First-principles data

monoclinic (P21/c) ZrO2 with La on 6.25% of the cation sites and compensating vacancies on 1.56% of the O sites (clamped to the polar phase's (111) plane at +2% biaxial strain, in its own lowest orientation, one quasi-random Zr30La2O63 cell) was studied in LDA (remark: not checked against measurements), where its calculated energy band gap (counting any defect levels) equals 3.47 eV.

Within r²SCAN, Mg and Si co-doped wurtzite AlN (8.33% and 8.33% of cation sites, respectively) ((0001) film, biaxial strain ε = +2%, one quasi-random cation arrangement in an Al₄₀Mg₄Si₄N₄₈ cell) (remark: the same calculation in HSE06 missed its lab check) is found to have a calculated energy band gap (counting any defect levels) of 3.85 eV.

polar Pca2₁ HfO₂ containing Ca on 3.12% of cation sites together with compensating O-site vacancies on 1.56% of O sites ((001) film, -2% biaxial strain, one Hf₃₁CaO₆₃ SQS, lowest-barrier unconstrained switching path found, 32 f.u.) was studied in HSE06 on r2SCAN+rVV10 geometries, where its calculated energy band gap (at the transition state) equals 5.36 eV.

planar-constrained hexagonal h-AlN with 33.3% of the cations replaced by Lu (pinned to the wurtzite polymorph's (0001) surface mesh, biaxial in-plane strain of -2%, cation disorder from a single Al₃₂Lu₁₆N₄₈ SQS) was studied in GGA-PBEsol (remark: the same calculation in HSE06 missed its lab check), where its calculated energy band gap (counting any defect levels) equals 1.59 eV.

the 180° domain wall on the (110) plane in tetragonal BaTiO₃ (out-of-plane-polarized, biaxial in-plane strain ε_∥ = -1%) was studied in r2SCAN+rVV10 (remark: not checked against measurements), where its calculated energy band gap (of a single domain, on the supercell's k-mesh) equals 2.30 eV, its calculated energy band gap (with the walls, on the supercell's k-mesh) equals 2.29 eV, its ΔE_VBM relative to a single domain equals 0.00 eV and its conduction band minimum relative to that of a single domain equals -0.01 eV.

Within r²SCAN, polar orthorhombic (Pca21) Hf0.5Zr0.5O2 with Al on 12.5% of the cation sites and Nb on 12.5% of the cation sites (stress-free, one quasi-random Hf12Zr12Al4Nb4O64 cell) (remark: not checked against measurements) is found to have a calculated energy band gap (counting any defect levels) of 3.55 eV.

Within HSE06 on r2SCAN+rVV10 geometries, Ca and Nb co-doped wurtzite GaN (4.17% and 2.08% of cation sites, respectively) (σ = 0, Ga₄₅Ca₂NbN₄₈ SQS (one configuration), homogeneous P reversal, wurtzite → h-BN-like → inverted wurtzite) is found to have a calculated energy band gap (at the transition state) of 2.62 eV.

Within HSE06 on r2SCAN+rVV10 geometries, polar Pca2₁ Hf₀.₅Zr₀.₅O₂ containing Gd on 6.25% of cation sites together with compensating O-site vacancies on 1.56% of O sites ((001) film with ε_xx = ε_yy = -3% in the film plane, one Hf₁₅Zr₁₅Gd₂O₆₃ SQS supercell, homogeneous reversal via space group Pbcm, O atoms traversing the cation planes) (remark: 4f levels left out) is found to have a calculated energy band gap (at the transition state) of 4.82 eV.

Within DD-PBE0 on r2SCAN+rVV10 geometries, Ruddlesden-Popper-type Sr₂TiO₄ ((001) epi layer, fully strained to SrRuO₃, sp. gr. I4/mmm) (remark: not checked against measurements) is found to have a calculated energy band gap of 3.77 eV.

Within HSE06 on r2SCAN+rVV10 geometries, Ni-doped tetragonal (P42/nmc) Hf₀.₅Zr₀.₅O₂ with Ni on 9.38% of cation sites and compensating vacancies on 4.69% of O sites (fully relaxed Zr₁₅Hf₁₄Ni₃O₆₁ supercell, one special quasi-random structure) (remark: not checked against measurements; the tetragonal cell is distorted, and is tetragonal only on average) is found to have a calculated energy band gap (counting any defect levels) of 4.81 eV.

w-AlN with 6.25% Zr and 2.08% compensating vacancies on the cation sublattice (fully relaxed Al₄₄Zr₃N₄₈ supercell, one special quasi-random structure) was studied in GGA-PBEsol (remark: the same calculation in HSE06 missed its lab check), where its calculated energy band gap (counting any defect levels) equals 2.43 eV.

antipolar orthorhombic (Pbca) Hf0.5Zr0.5O2 with La on 12.5% of the cation sites, Ti on 6.25% of the cation sites and compensating vacancies on 3.12% of the O sites (stress-free, one quasi-random Hf13Zr13La4Ti2O62 cell) was studied in HSE06 on r2SCAN+rVV10 geometries (remark: not checked against measurements), where its calculated energy band gap (counting any defect levels) equals 4.81 eV.

wurtzite ZnO ((0001) film at +2% biaxial strain, uniform polarization reversal through the layered hexagonal structure) was studied in HSE06 on r2SCAN+rVV10 geometries, where its calculated energy band gap (at the transition state) equals 2.86 eV.

α-PbO₂-type TiO₂ co-doped with 1 Be on Ti sites and 2 F on O sites in 16 formula units (lowest-energy config. found, stress σ = 0, s.g. P1) was studied in HSE06 on r2SCAN+rVV10 geometries (remark: not checked against measurements; the α-PbO2-type cell is partly reconstructed; the α-PbO2-type cell's phonons weren't tested), where its calculated energy band gap equals 4.27 eV.

Within HSE06 on r2SCAN+rVV10 geometries, polar Pca2₁ HfO₂ containing Yb on 6.25% of cation sites together with compensating O-site vacancies on 1.56% of O sites (stress-free, single Hf₃₀Yb₂O₆₃ special quasirandom structure, collective polarization reversal through the nonpolar tetragonal intermediate) (remark: the tetragonal structure is distorted; 4f levels left out) is found to have a calculated energy band gap (at the transition state) of 5.57 eV.

a 180° ferroelectric domain wall lying in the (31-40) plane of wurtzite ZnSe (IDB* inversion domain boundary, kinks every 3½ unit cells, wall step by motion of these kinks, biaxial strain of +3% normal to the c axis) was studied in r2SCAN+rVV10 (remark: not checked against measurements; small changes of the gap are unreliable), where its calculated energy band gap (of a single domain, on the supercell's k-mesh) equals 1.72 eV, its calculated energy band gap (with the walls, on the supercell's k-mesh) equals 1.71 eV, its ΔE_VBM relative to a single domain equals 0.03 eV and its conduction band minimum relative to that of a single domain equals 0.01 eV.

Within HSE06 on r2SCAN+rVV10 geometries, monoclinic ZrO₂, space group P21/c, doped with strontium (6.25% of cation sites) and containing 3.12% compensating oxygen vacancies (fully relaxed Zr₃₀Sr₂O₆₂ supercell, one special quasi-random structure) (remark: not checked against measurements) is found to have a calculated energy band gap (counting any defect levels) of 4.89 eV.

Within r2SCAN+rVV10, Zn and Hf co-doped wurtzite AlN (4.17% and 4.17% of cation sites, respectively) (fully relaxed Al₄₄Zn₂Hf₂N₄₈ supercell, one special quasi-random structure) (remark: the same calculation in HSE06 missed its lab check) is found to have a calculated energy band gap (counting any defect levels) of 4.21 eV.

tetragonal P42/nmc Hf₀.₅Zr₀.₅O₂ with N occupying 9.38% of anion sites and compensating V_O on 4.69% of O sites (fully relaxed Hf₁₆Zr₁₆O₅₅N₆ supercell, one special quasi-random structure) was studied in HSE06 on r2SCAN+rVV10 geometries (remark: not checked against measurements), where its calculated energy band gap (counting any defect levels) equals 4.89 eV.

wurtzite GaN containing 33.3 at.% lutetium relative to total cations ((0001) film, biaxial strain ε = 0%, one quasi-random cation arrangement in a Ga₃₂Lu₁₆N₄₈ cell) was studied in HSE06 on r2SCAN+rVV10 geometries (remark: this method missed its lab check), where its calculated energy band gap (counting any defect levels) equals 3.22 eV.

Cr-doped tetragonal (P42/nmc) HfO₂ with Cr on 18.8% of cation sites and compensating vacancies on 4.69% of O sites (fully relaxed Hf₂₆Cr₆O₆₁ supercell, one special quasi-random structure) was studied in HSE06 (remark: not checked against measurements; the tetragonal cell is distorted, and is tetragonal only on average), where its calculated energy band gap (counting any defect levels) equals 3.84 eV.

wurtzite Al₀.₆₇Sc₀.₃₃N containing 16.7 at.% lanthanum relative to total cations ((0001) epitaxial film, biaxial strain of +3%, alloy modelled by one Al₂₄Sc₁₆La₈N₄₈ SQS, spatially uniform P reversal passing through hexagonal BN-like layers) was studied in HSE06 on r2SCAN+rVV10 geometries, where its calculated energy band gap (at the transition state) equals 2.02 eV.

TiO₂:Gd (rutile, 2 Gd_Ti + 1 V_O in 12 f.u.) (lowest-energy config. found, stress σ = 0, s.g. P1) was studied in HSE06 on r2SCAN+rVV10 geometries (remark: not checked against measurements; the rutile cell is partly reconstructed; the rutile cell can't hold a distortion that may lower it; 4f levels left out), where its calculated energy band gap equals 3.73 eV.

Within HSE06 on r2SCAN+rVV10 geometries, a (100) superlattice of rutile TiO2 and SnO2 (1 and 1 cation planes in turn, stress-free, space group Cmm2) (remark: not checked against measurements) is found to have a calculated energy band gap of 3.59 eV.